First-principles data

indium(III) phosphide (space group F-43m), periodically ordered alloy containing 1 Si_In per 8 In lattice sites, F-43m In7SiP8 cell, zero net charge, [111] tensile loading, transverse and shear stresses relaxed
functional: HSE06 on r2SCAN geometries
remark: on a coarse k-mesh that may miss the band edges
band gap (from the highest filled to the lowest empty level, so zero if the guest adds carriers, at r2SCAN's highest stress): 0.00 eV

pentatitanium trisilicide (space group P63/mcm), point defect Ga_Ti, lowest of the nonequivalent sites, elemental-reference or zero-vacancy-energy bounds for the rich limits, equilibrium with other compounds disregarded
functional: PBEsol on r2SCAN geometries
remark: not checked against measurements
solution energy (Ti-rich, Ga from bulk Ga): 1.64 eV
solution energy (Si-rich, Ga from bulk Ga): 0.29 eV

wurtzite aluminum nitride, point defect Ru_Al, charge 0, spin 1/2, about C1 symmetry, nucleus: Ru with 4 N at 2.01 to 2.10 Å, part of the defect and with the most spin
functional: r2SCAN on HSE06 geometries
net spin on the atom (in its Voronoi cell): 0.666 electrons

hydroxylated α-cristobalite SiO2(101) (single silanols, 4.9 OH/nm²), reaction O-SiMe(NMe2)2* + H2O → O-SiMe(NMe2)(OH)* + HNMe2 (co-reactant's ligand exchange; following O-H* + SiMe(NMe2)3 → O-SiMe(NMe2)2* + HNMe2; the grafted Si is bonded to one O of the surface), slab area 1.63 nm² per cell
functional: rev-vdW-DF2//r2SCAN+rVV10
remark: not checked against measurements; includes a rearrangement after desorption; the by-product is still bonded
desorption energy of the gaseous product: -0.24 eV

amorphous In-Ga-Zn-O (In:Ga:Zn = 1:3:2), Ga atom (bonded to 4 O at 1.83 to 1.89 Å) (the lower in coupling of 2 such), quenched, defect-free, sample ID 8
functional: HSE06 on r2SCAN geometries
remark: such values missed their lab check; a learned potential made the glass
quadrupole coupling C_Q of ⁷¹Ga: -8.1 MHz

a free-standing (-111) film of 6 cation layers cut from monoclinic (P21/c) Hf0.5Zr0.5O2, Hf and Zr in alternate planes, bare, doped with 1 Mg for Hf and 1 O vacancy per 44 Å² cell, dopants in the second cation layer
functional: LDA on r2SCAN+rVV10 geometries
remark: the same calculation in r2SCAN+rVV10 missed its lab check; includes a move of the O vacancy to the surface
segregation energy from the film's middle (negative if favorable): -0.814 eV per Mg

Cu-for-Co substitution at the coincidence-site-lattice interface of CoSi2(111) and 3C-SiC(111), both Si-terminated, one solute atom per 1.10 nm², with SiC strained 1.5% and 1.5% to fit a 9:13 surface-cell match at 13.9° rotation
functional: PBEsol
remark: not checked against measurements; an idealized interface, with no sites tried inside the SiC
segregation energy from a substitutional site in bulk CoSi2 (negative if bound) (most stable site): -0.31 eV

polar Pca2_1 Hf0.5Zr0.5O2(001) slab between the Ta faces of two TaN(111) electrodes shorted together, 8 cation planes thick, ordered alloy, rock-salt TaN strained to fit the film, abrupt single-domain model, polarization counted from cubic fluorite, with 1/2 O removed and 1/2 F added for each outermost cation at its top interface, polarized away from the top interface, at the interface that the polarization points away from
functional: r2SCAN+rVV10
remark: not checked against measurements
areal density of contacts from the film's O to the electrode's Ta: 10.1 per nm²
shortest length of contacts from the film's O to the electrode's Ta: 2.08 Å
mean length of contacts from the film's O to the electrode's Ta: 2.17 Å
areal density of contacts from the film's F to the electrode's Ta: 6.3 per nm²
shortest length of contacts from the film's F to the electrode's Ta: 2.09 Å
mean length of contacts from the film's F to the electrode's Ta: 2.31 Å

alpha-Al2O3 (space group R-3c), Mo on Al's site, charge 0, spin 3/2, about C3 symmetry, nucleus: Al with 6 O at 1.84 to 1.98 Å, 3.53 Å from the atom with the most spin, mean of 3 alike
functional: HSE06
remark: the isotropic part lacks core polarization
principal ²⁷Al hyperfine value (smallest in size): 3.58 MHz
principal ²⁷Al hyperfine value (middle in size): 3.67 MHz
principal ²⁷Al hyperfine value (largest in size): 5.45 MHz

diamond (carbon), point defect Ni_i, q = +1, 1 unpaired spin, defect density 1e20 cm⁻³, without phonon-carrier scattering
functional: r2SCAN + T-matrix and Boltzmann transport
remark: this method missed its lab check on dopants that give free carriers; leaves out scattering by the defect's spin or reorientation; may not be converged in the phonon mesh; rough, as its electronic state depends on the k-points; rough, as an atom is too loosely held to be harmonic
lattice thermal conductivity at 300 K (free paths limited by boundaries to 20 nm): 54.4 W/(m K)
lattice thermal conductivity at 300 K (free paths limited by boundaries to 100 nm): 119 W/(m K)
lattice thermal conductivity at 300 K (free paths limited by boundaries to 1000 nm): 179 W/(m K)

amorphous In-Ga-Zn-O (In:Ga:Zn = 1:2:1), O atom (neighbours Ga at 1.91 Å (which has 3 O), In at 2.09 Å (6 O), In at 2.10 Å (6 O); 3.18 Å from the defect) at an O vacancy (charge 0; the missing O was bonded to 1 In and 2 Ga; nearest metals Ga at 1.5 Å, Ga at 1.8 Å, In at 2.9 Å, In at 2.9 Å and Zn at 3.2 Å), spectral broadening 1 eV, measured ZnO peak used as the energy calibration standard
functional: r2SCAN with half a core hole
remark: not checked against measurements; a learned potential made the glass
peak cross-section of the O K-edge absorption (1st of 2 peaks): 0.91 Mb
peak cross-section of the O K-edge absorption (2nd of 2 peaks): 0.92 Mb

atomic B adsorbed on Ir(111) precovered with 21.3 B per nm², 1.03 nm² cell
functional: rev-vdW-DF2
remark: the search may have missed a lower arrangement of the layer
shortest bond from adsorbate B to surface B: 1.62 Å
shortest bond from adsorbate B to surface Ir: 2.28 Å